First-principles data

NbGeO4 (I-4, no. 82); DFT-PBEsol; D(E) averaged from about 0.2 eV below to about 0.2 eV above EF 0.551 states/eV per atom; elastic tensor component C11 7.41 GPa; elastic tensor component C12 12.67 GPa; elastic tensor component C13 8.93 GPa; elastic tensor component C33 28.95 GPa; elastic tensor component C44 3.12 GPa
Ta2B (I4/mcm), +3% uniaxial strain along [100]; r2SCAN-L; D(E) averaged from about 0.2 eV below to about 0.2 eV above EF 0.467 states/eV per atom
InAu2SnBi (C2/m, no. 12); HISS; D(E) averaged from about 0.2 eV below to about 0.2 eV above EF 0.314 states/eV per atom
MgCdPt4Ga2 (Cmmm, no. 65); DFT-r2SCAN; D(E) averaged from about 0.2 eV below to about 0.2 eV above EF 0.235 states/eV per atom
V7Mo (P4/mmm, no. 123), at the lattice parameters of Nb7Mo; AM05; D(E) averaged from about 0.2 eV below to about 0.2 eV above EF 2.112 states/eV per atom
RuCoNiCu2Al5 (Amm2, no. 38), -1.2% strain applied along the [001] axis; DFT-PBEsol; D(E) averaged from about 0.2 eV below to about 0.2 eV above EF 0.312 states/eV per atom; maximum site-projected spin moment 0.095 μB; ΔE vs. the undeformed cell 1.239 meV/atom; stress along the uniaxial loading direction (positive for tension) -2.664 GPa
TiTa2SiC4 (R3m, no. 160); DFT-r2SCAN; D(E) averaged from about 0.2 eV below to about 0.2 eV above EF 0.212 states/eV per atom
Sr2Pd3Ag4 (Fmmm, no. 69); DFT-HSE06; D(E) averaged from about 0.2 eV below to about 0.2 eV above EF 0.229 states/eV per atom
PuSe (Pm-3m, no. 221); mBEEF; D(E) averaged from about 0.2 eV below to about 0.2 eV above EF 1.060 states/eV per atom; average band velocity magnitude at EF 1.287 10⁵ m/s; spin polarisation in the vicinity of the Fermi level 100 %; maximum site-projected spin moment 5.776 μB
PdNi2InSb (P3m1, no. 156); DFT (LDA); D(E) averaged from about 0.2 eV below to about 0.2 eV above EF 0.552 states/eV per atom
TaV2Ge2 (P4/mbm, no. 127); LAK; D(E) averaged from about 0.2 eV below to about 0.2 eV above EF 0.729 states/eV per atom
SrCaPd2Al4Si2 (C2, no. 5), (100) biaxial strain, ε = +1.2%; DFT-r2SCAN; D(E) averaged from about 0.2 eV below to about 0.2 eV above EF 0.265 states/eV per atom; ΔE vs. the undeformed cell 2.619 meV/atom; mean in-plane stress σ∥ (positive = tensile) 1.748 GPa
Pt3Cu2 (R-3m, no. 166), at a pressure of 20 GPa; DFT-HSE06; D(E) averaged from about 0.2 eV below to about 0.2 eV above EF 0.464 states/eV per atom
LuWO4 (Cmmm, no. 65); r2SCAN-L; D(E) averaged from about 0.2 eV below to about 0.2 eV above EF 0.445 states/eV per atom
FeMnPtAu5 (Pmm2, no. 25); optB88-vdW; D(E) averaged from about 0.2 eV below to about 0.2 eV above EF 0.664 states/eV per atom; spin polarisation in the vicinity of the Fermi level -56.28 %; maximum site-projected spin moment 3.757 μB
ScHfN (P-6m2), at 5 GPa; LAK; D(E) averaged from about 0.2 eV below to about 0.2 eV above EF 0.336 states/eV per atom
Hf3VCo2Ge3 (Amm2, no. 38); DFT (LDA); D(E) averaged from about 0.2 eV below to about 0.2 eV above EF 0.830 states/eV per atom
BaAu2Bi4 (Cmmm); rev-vdW-DF2; D(E) averaged from about 0.2 eV below to about 0.2 eV above EF 0.502 states/eV per atom
Mo2IrAg2Pt3 (Pmm2, no. 25), -2% strain applied along the [001] axis; r2SCAN+rVV10+SOC; D(E) averaged from about 0.2 eV below to about 0.2 eV above EF 0.854 states/eV per atom
La2OsRhSi4 (Amm2, no. 38), -1% strain applied along the [100] axis; DFT-PBEsol; D(E) averaged from about 0.2 eV below to about 0.2 eV above EF 0.448 states/eV per atom; ΔE vs. the undeformed cell 1.096 meV/atom; stress along the uniaxial loading direction (positive for tension) -1.790 GPa
VS (I41md, no. 109); DFT-PBEsol; D(E) averaged from about 0.2 eV below to about 0.2 eV above EF 0.849 states/eV per atom; average band velocity magnitude at EF 2.775 10⁵ m/s; G_VRH 118.9 GPa; polycrystalline Young's modulus (Hill) 294.4 GPa; elastic tensor component C11 362.9 GPa; elastic tensor component C12 114.0 GPa
MgCd2Hg2Te5 (C2/m, no. 12); DFT-PBEsol; D(E) averaged from about 0.2 eV below to about 0.2 eV above EF 0.436 states/eV per atom
L12 Fe3Pt, up-up-down spin configuration; DFT-PBEsol (remark: doubtful); D(E) averaged from about 0.2 eV below to about 0.2 eV above EF 1.602 states/eV per atom; spin polarisation in the vicinity of the Fermi level 36.70 %; energy referenced to the calculation started from parallel spins 94.36 meV per Fe atom
ScCo2Ga (Cmcm, no. 63), at the lattice parameters of ScPt2Ga; DFT-HSE06; D(E) averaged from about 0.2 eV below to about 0.2 eV above EF 0.429 states/eV per atom; spin polarisation in the vicinity of the Fermi level -5.40 %; maximum site-projected spin moment 1.839 μB